Calculated properties

| Formula | Space group | System | Theory | Remark | Result |
|---|---|---|---|---|---|
| WS2 | - | primary S recoil, 2H phase, PKA bonded to 3 W atoms, 150-atom cell at 0 K, r2SCAN+rVV10 lattice constants, PKA launched ~3° off [000-1] and 128° from the vector to a bonded neighbour, aimed 0.2 Å wide of the W atom 4.7 Å in front | r²SCAN molecular dynamics | not checked against measurements; not every stronger kick left damage | threshold displacement energy for any permanent damage 8.69 eV; displacement threshold energy Ed for creating a Frenkel pair of any atom 8.69 eV |
| WSe2 | - | recoiling W atom, 2H polytype, bonded to 6 Se, 150-atom cell at 0 K, at r2SCAN+rVV10's lattice, kicked along [-0.32 1 -0.68 -0.47], 16° from pointing at a bonded neighbour, on a line that passes 0.7 Å from the Se atom 2.4 Å ahead | r²SCAN molecular dynamics | not checked against measurements; the damage lies in a narrow window, as a stronger kick left none | threshold displacement energy for any permanent damage 28.4 eV |
| InGaZnO4 | - | primary O recoil, layered, Ga/Zn-ordered structure, axes b < a < c, bonded to 2 Ga and 2 Zn, 182-atom cell at 0 K, kicked about 3° off the line of one of its bonds, towards that neighbour, 3° from pointing at a bonded neighbour, 82° from the c axis, on a line that passes 0.1 Å from the Ga atom 1.9 Å ahead | r²SCAN molecular dynamics | this method missed its lab check in oxides; may be off, as a trajectory didn't conserve energy well | threshold displacement energy for any permanent damage 34.2 eV; displacement threshold energy Ed for creating a Frenkel pair of any atom 34.2 eV |
| Sb2Te3 | - | primary Te recoil, tetradymite structure, PKA bonded to 6 Sb, 140-atom supercell at 0 K, r2SCAN+rVV10 lattice constants, recoil direction [0.66 -1 0.34 -0.02], 48° off the nearest bond direction, impact parameter 0.9 Å to the Te atom 4.2 Å ahead | r²SCAN molecular dynamics | not checked against measurements | threshold displacement energy for any permanent damage 15.0 eV; displacement threshold energy Ed for creating a Frenkel pair of any atom 15.0 eV |
| AlF3 | - | primary F recoil, α-AlF3, CN 2 (Al), 176-atom box at 0 K, [0.7 0.3 -1 0.95] recoil 28° from the nearest neighbour bond, impact parameter 0.8 Å on the F atom 5.0 Å away along the path | RPBE molecular dynamics | not checked against measurements | threshold displacement energy for any permanent damage 41.0 eV |
| AlSb | F-43m | primary Al recoil, primary knock-on atom with 4 bonds to antimony, 0 K simulation cell of 144 atoms, launched roughly 3° off [-1-1-1] and 68° from head-on toward a bonded neighbor, launch line passing 2.3 Å from the antimony atom 4.6 Å ahead | r²SCAN molecular dynamics | not checked against measurements; may depend on the cell's size, as an interstitial ended nearer an image of its vacancy | threshold displacement energy for any permanent damage 23.7 eV; displacement threshold energy Ed for creating a Frenkel pair of any atom 23.7 eV |